DFT (LDA) predicts that SnSi7 (P3m1) (+1.2% biaxial strain in the (0001) plane) has a volume of 21.7 Å³ per atom.
DFT-PBEsol predicts that Al2SbAs (P4/mmm, tetragonal) (under uniaxial strain of -1.2% in the [110] direction) has a volume of 20.6 Å³ per atom.
SOGGA11 gives GeSiC2 (R3m) (-1% uniaxial strain along [0001]) a volume of 11.4 Å³ per atom.
DFT-r2SCAN predicts that B2 RhAl has a volume of 13.2 Å³ per atom.